Relaxed structures from a DFT study of OH adsorbed on Ir(211) precovered with 9.1 O per nm²

They can include metastable forms and reference structures, such as a clean host or a free molecule. Learned potentials proposed many of the starting structures, and made any amorphous part.

A slab (HIr72O11), relaxed in rev-vdW-DF2 with the first 36 atoms held:
84
Lattice="10.5678 0 0 -2.1136 10.3543 0 0 0 25" pbc="T T F"
Ir 9.511 0.863 6
Ir 7.397 2.589 6
Ir 5.284 4.314 6
Ir 3.17 6.04 6
Ir 1.057 7.766 6
Ir -1.057 9.492 6
Ir 3.523 0 6.788
Ir 1.409 1.726 6.788
Ir -0.705 3.451 6.788
Ir 7.75 5.177 6.788
Ir 5.636 6.903 6.788
Ir 3.523 8.629 6.788
Ir 5.988 0.863 7.575
Ir 3.875 2.589 7.575
Ir 1.761 4.314 7.575
Ir -0.352 6.04 7.575
Ir 8.102 7.766 7.575
Ir 5.988 9.492 7.575
Ir 0 0 8.363
Ir 8.454 1.726 8.363
Ir 6.341 3.451 8.363
Ir 4.227 5.177 8.363
Ir 2.114 6.903 8.363
Ir 0 8.629 8.363
Ir 2.466 0.863 9.151
Ir 0.352 2.589 9.151
Ir 8.806 4.314 9.151
Ir 6.693 6.04 9.151
Ir 4.579 7.766 9.151
Ir 2.466 9.492 9.151
Ir 7.045 0 9.938
Ir 4.932 1.726 9.938
Ir 2.818 3.451 9.938
Ir 0.705 5.177 9.938
Ir -1.409 6.903 9.938
Ir 7.045 8.629 9.938
Ir 9.503 0.853 10.727
Ir 7.393 2.569 10.708
Ir 5.274 4.302 10.686
Ir 3.15 6.032 10.716
Ir 1.052 7.751 10.709
Ir -1.074 9.484 10.712
Ir 1.409 1.738 11.444
Ir 9.85 3.449 11.482
Ir 7.729 5.172 11.518
Ir 5.627 6.885 11.512
Ir 3.533 8.608 11.469
Ir 1.418 10.343 11.479
Ir 5.989 0.859 12.298
Ir 3.874 2.58 12.283
Ir 1.752 4.305 12.308
Ir -0.35 6.059 12.293
Ir 8.114 7.787 12.271
Ir 6.012 9.505 12.297
Ir 8.413 1.715 13.138
Ir 6.299 3.454 13.054
Ir 4.235 5.133 13.056
Ir -0.014 8.619 13.086
Ir 2.098 6.894 13.152
Ir 8.458 10.3 13.186
Ir 2.502 0.85 13.784
Ir 2.451 9.521 13.799
Ir 0.371 2.588 13.872
Ir 8.78 4.304 13.856
Ir 6.648 5.997 13.914
Ir 4.54 7.702 13.857
Ir -1.337 6.963 14.643
Ir 6.99 0.079 14.666
Ir 4.945 1.749 14.661
Ir 2.876 3.523 14.666
Ir 0.806 5.149 14.671
Ir 7.04 8.637 14.652
O 0.814 0.819 14.891
O 9.141 2.567 14.857
O 2.735 7.841 14.882
O 7.918 5.335 15.35
O 5.729 7.084 15.369
O 0.049 6.424 15.875
O 6.262 9.919 15.875
O 6.13 1.116 16.046
O 4.173 2.94 15.962
O 1.957 4.484 16.07
O 8.479 8.237 16.097
H -1.522 9.03 16.212

A slab (HIr72O11), relaxed in rev-vdW-DF2 with the first 36 atoms held:
84
Lattice="10.5678 0 0 -2.1136 10.3543 0 0 0 25" pbc="T T F"
Ir 9.511 0.863 6
Ir 7.397 2.589 6
Ir 5.284 4.314 6
Ir 3.17 6.04 6
Ir 1.057 7.766 6
Ir -1.057 9.492 6
Ir 3.523 0 6.788
Ir 1.409 1.726 6.788
Ir -0.705 3.451 6.788
Ir 7.75 5.177 6.788
Ir 5.636 6.903 6.788
Ir 3.523 8.629 6.788
Ir 5.988 0.863 7.575
Ir 3.875 2.589 7.575
Ir 1.761 4.314 7.575
Ir -0.352 6.04 7.575
Ir 8.102 7.766 7.575
Ir 5.988 9.492 7.575
Ir 0 0 8.363
Ir 8.454 1.726 8.363
Ir 6.341 3.451 8.363
Ir 4.227 5.177 8.363
Ir 2.114 6.903 8.363
Ir 0 8.629 8.363
Ir 2.466 0.863 9.151
Ir 0.352 2.589 9.151
Ir 8.806 4.314 9.151
Ir 6.693 6.04 9.151
Ir 4.579 7.766 9.151
Ir 2.466 9.492 9.151
Ir 7.045 0 9.938
Ir 4.932 1.726 9.938
Ir 2.818 3.451 9.938
Ir 0.705 5.177 9.938
Ir -1.409 6.903 9.938
Ir 7.045 8.629 9.938
Ir 9.508 0.846 10.726
Ir 7.386 2.579 10.695
Ir 5.275 4.3 10.694
Ir 3.15 6.035 10.724
Ir 1.054 7.75 10.714
Ir -1.076 9.486 10.714
Ir 1.402 1.744 11.454
Ir 9.842 3.443 11.515
Ir 7.738 5.16 11.538
Ir 5.628 6.874 11.507
Ir 3.543 8.627 11.46
Ir 1.406 10.349 11.483
Ir 5.985 0.853 12.289
Ir 3.87 2.581 12.287
Ir 1.759 4.328 12.288
Ir -0.342 6.063 12.274
Ir 8.114 7.787 12.274
Ir 6.007 9.496 12.286
Ir 8.413 1.727 13.058
Ir 6.322 3.436 13.066
Ir 4.234 5.128 13.055
Ir -0.015 8.617 13.083
Ir 2.085 6.888 13.192
Ir 8.45 10.318 13.192
Ir 2.49 0.863 13.787
Ir 2.459 9.517 13.793
Ir 0.326 2.534 13.851
Ir 8.757 4.233 13.916
Ir 6.642 6.008 13.908
Ir 4.535 7.702 13.852
Ir 7.015 8.661 14.644
Ir 7.064 0.139 14.665
Ir 4.941 1.749 14.663
Ir 2.929 3.505 14.668
Ir 0.758 5.158 14.678
Ir -1.32 6.976 14.656
O 0.801 0.792 14.917
O 2.746 7.848 14.897
O 7.892 5.343 15.334
O -0.543 3.576 15.354
O 5.722 7.087 15.364
O 0.086 6.52 15.863
O 6.27 9.922 15.914
O 6.195 1.188 16.018
O 4.142 2.859 16.018
O 2.123 4.636 15.969
O 8.454 8.249 16.083
H -1.554 9.047 16.206

A slab (HIr72O11), relaxed in rev-vdW-DF2 with the first 36 atoms held:
84
Lattice="10.5678 0 0 -2.1136 10.3543 0 0 0 25" pbc="T T F"
Ir 9.511 0.863 6
Ir 7.397 2.589 6
Ir 5.284 4.314 6
Ir 3.17 6.04 6
Ir 1.057 7.766 6
Ir -1.057 9.492 6
Ir 3.523 0 6.788
Ir 1.409 1.726 6.788
Ir -0.705 3.451 6.788
Ir 7.75 5.177 6.788
Ir 5.636 6.903 6.788
Ir 3.523 8.629 6.788
Ir 5.988 0.863 7.575
Ir 3.875 2.589 7.575
Ir 1.761 4.314 7.575
Ir -0.352 6.04 7.575
Ir 8.102 7.766 7.575
Ir 5.988 9.492 7.575
Ir 0 0 8.363
Ir 8.454 1.726 8.363
Ir 6.341 3.451 8.363
Ir 4.227 5.177 8.363
Ir 2.114 6.903 8.363
Ir 0 8.629 8.363
Ir 2.466 0.863 9.151
Ir 0.352 2.589 9.151
Ir 8.806 4.314 9.151
Ir 6.693 6.04 9.151
Ir 4.579 7.766 9.151
Ir 2.466 9.492 9.151
Ir 7.045 0 9.938
Ir 4.932 1.726 9.938
Ir 2.818 3.451 9.938
Ir 0.705 5.177 9.938
Ir -1.409 6.903 9.938
Ir 7.045 8.629 9.938
Ir 9.491 0.859 10.705
Ir 7.397 2.567 10.715
Ir 5.262 4.309 10.703
Ir 3.168 6.02 10.703
Ir 1.036 7.765 10.716
Ir -1.059 9.473 10.709
Ir 3.543 -0.001 11.469
Ir 1.39 1.704 11.491
Ir -0.707 3.469 11.462
Ir 7.742 5.166 11.497
Ir 5.63 6.895 11.503
Ir 3.511 8.612 11.5
Ir 6.006 0.869 12.294
Ir 3.87 2.589 12.292
Ir 1.76 4.314 12.29
Ir -0.351 6.055 12.284
Ir 8.107 7.781 12.294
Ir 5.993 9.51 12.287
Ir 6.314 3.426 13.043
Ir 2.095 6.871 13.046
Ir 4.202 5.16 13.142
Ir 8.443 10.353 13.05
Ir 8.446 1.701 13.183
Ir -0.027 8.605 13.198
Ir 2.455 0.879 13.795
Ir 0.37 2.586 13.793
Ir 8.767 4.275 13.868
Ir 6.677 5.987 13.874
Ir 4.59 7.77 13.892
Ir 2.429 9.428 13.876
Ir 7.051 0.001 14.632
Ir 4.925 1.868 14.658
Ir 2.784 3.423 14.672
Ir 0.808 5.24 14.669
Ir -1.394 6.891 14.669
Ir 7.145 8.711 14.663
O 9.245 2.542 14.901
O 4.9 6.02 14.886
O 0.635 9.567 14.904
O 7.872 5.318 15.37
O 3.655 8.801 15.383
O 6.309 1.303 15.853
O -0.001 6.41 15.94
O 8.405 8.162 15.947
O 4.026 2.841 16.043
O 2.017 4.584 16.011
O 6.364 9.977 16.11
H 5.95 9.473 16.843

A slab (Ir72O10), relaxed in rev-vdW-DF2 with the first 36 atoms held:
82
Lattice="10.5678 0 0 -2.1136 10.3543 0 0 0 25" pbc="T T F"
Ir 9.511 0.863 6
Ir 7.397 2.589 6
Ir 5.284 4.314 6
Ir 3.17 6.04 6
Ir 1.057 7.766 6
Ir -1.057 9.492 6
Ir 3.523 0 6.788
Ir 1.409 1.726 6.788
Ir -0.705 3.451 6.788
Ir 7.75 5.177 6.788
Ir 5.636 6.903 6.788
Ir 3.523 8.629 6.788
Ir 5.988 0.863 7.575
Ir 3.875 2.589 7.575
Ir 1.761 4.314 7.575
Ir -0.352 6.04 7.575
Ir 8.102 7.766 7.575
Ir 5.988 9.492 7.575
Ir 0 0 8.363
Ir 8.454 1.726 8.363
Ir 6.341 3.451 8.363
Ir 4.227 5.177 8.363
Ir 2.114 6.903 8.363
Ir 0 8.629 8.363
Ir 2.466 0.863 9.151
Ir 0.352 2.589 9.151
Ir 8.806 4.314 9.151
Ir 6.693 6.04 9.151
Ir 4.579 7.766 9.151
Ir 2.466 9.492 9.151
Ir 7.045 0 9.938
Ir 4.932 1.726 9.938
Ir 2.818 3.451 9.938
Ir 0.705 5.177 9.938
Ir -1.409 6.903 9.938
Ir 7.045 8.629 9.938
Ir 9.513 0.847 10.728
Ir 7.387 2.579 10.695
Ir 5.277 4.303 10.698
Ir 3.15 6.036 10.725
Ir 1.052 7.756 10.717
Ir -1.075 9.483 10.712
Ir 3.518 0.002 11.477
Ir 1.407 1.745 11.454
Ir 9.841 3.444 11.51
Ir 7.74 5.162 11.536
Ir 5.628 6.881 11.505
Ir 3.54 8.628 11.459
Ir 5.985 0.852 12.291
Ir 3.871 2.585 12.293
Ir 1.755 4.326 12.287
Ir -0.326 6.057 12.265
Ir 8.119 7.801 12.273
Ir 5.991 9.508 12.284
Ir 8.416 1.728 13.057
Ir 6.32 3.433 13.066
Ir 4.234 5.126 13.057
Ir -0.018 8.621 13.092
Ir 2.091 6.891 13.194
Ir -2.103 10.319 13.192
Ir 2.495 0.864 13.793
Ir 2.454 9.515 13.795
Ir 0.322 2.532 13.853
Ir 8.767 4.233 13.922
Ir 6.646 6.007 13.897
Ir 4.528 7.697 13.861
Ir 7.063 0.165 14.65
Ir 9.122 6.981 14.599
Ir 7.076 8.576 14.601
Ir 4.956 1.737 14.677
Ir 2.936 3.537 14.685
Ir 0.757 5.138 14.658
O 0.8 0.821 14.909
O 2.739 7.854 14.904
O -0.539 3.578 15.362
O 7.897 5.366 15.351
O 5.757 7.102 15.372
O -0.01 6.584 15.761
O 6.39 9.89 15.801
O 4.16 2.869 16.014
O 2.112 4.661 15.987
O 6.157 1.091 16.065
